DFT-r2SCAN run on H interstitial defect in a low-density amorphous InGaZnO4 network (5.53 g cm⁻³) (remark: a learned potential made the glass; probably too shallow; leaves out levels buried in the valence band) finished: standard deviation over sites of the filled Kohn-Sham level of H (charge -1) = 0.21 eV